{"formula": "KBeVO4", "sg": "P-3m1", "xc": "r2SCAN+rVV10", "density ρ [g/cm³]": 2.79, "energy above the convex hull of competing phases [meV/atom]": 46, "cohesive energy per atom [eV/atom]": 5.67}
{"formula": "cubic OsPtBe2", "sg": "Fm-3m", "xc": "DFT (PBE)", "density ρ [g/cm³]": 14.94, "cohesive energy per atom [eV/atom]": 5.69, "DOS(EF) [per eV per atom]": 0.72}
{"formula": "monoclinic AlThF7", "sg": "P21", "xc": "DFT (r2SCAN)", "density ρ [g/cm³]": 5.16, "energy above the convex hull of competing phases [meV/atom]": 7, "cohesive energy per atom [eV/atom]": 5.92}
{"formula": "LiSn2P2", "sg": "R-3m", "xc": "rev-vdW-DF2", "density ρ [g/cm³]": 4.49, "energy above the convex hull of competing phases [meV/atom]": 61, "DOS(EF) [per eV per atom]": 0.39}
{"formula": "rhombohedral Ba3LaFeO5", "sg": "R3m", "xc": "r2SCAN+U", "density ρ [g/cm³]": 5.57, "energy above the convex hull of competing phases [meV/atom]": 138}
{"formula": "cubic La3MgC", "sg": "Pm-3m", "xc": "r2SCAN+rVV10", "density ρ [g/cm³]": 5.10, "energy above the convex hull of competing phases [meV/atom]": 54, "cohesive energy per atom [eV/atom]": 4.57, "DOS(EF) [per eV per atom]": 1.32}
{"formula": "hexagonal molybdenum mononitride", "sg": "P-6m2", "xc": "DFT (PBEsol)", "density ρ [g/cm³]": 9.32, "DOS(EF) [per eV per atom]": 0.49, "lab value": "MoN (phase not stated): density = 9180 kg/m³"}
{"formula": "hexagonal potassium beryllium phosphate", "sg": "P63", "xc": "DFT (PBE)", "density ρ [g/cm³]": 2.66, "energy above the convex hull of competing phases [meV/atom]": 13, "cohesive energy per atom [eV/atom]": 5.40}
{"formula": "W2FeBe3", "sg": "P63/mmc", "xc": "DFT (PBE)", "density ρ [g/cm³]": 11.39, "cohesive energy per atom [eV/atom]": 5.70, "DOS(EF) [per eV per atom]": 0.39}
{"formula": "trigonal potassium germanium fluoride", "xc": "DFT (r2SCAN)", "density ρ [g/cm³]": 3.50, "energy above the convex hull of competing phases [meV/atom]": -67, "cohesive energy per atom [eV/atom]": 4.21, "lab value": "density = 3.32 g/cm³"}
{"formula": "tetragonal CsBaAs", "sg": "P4/nmm", "xc": "DFT (PBE)", "density ρ [g/cm³]": 4.09, "energy above the convex hull of competing phases [meV/atom]": -21, "cohesive energy per atom [eV/atom]": 2.62}
{"formula": "monoclinic lithium cesium tungstate", "sg": "Cm", "xc": "DFT (r2SCAN)", "density ρ [g/cm³]": 4.47, "energy above the convex hull of competing phases [meV/atom]": -25, "cohesive energy per atom [eV/atom]": 5.51}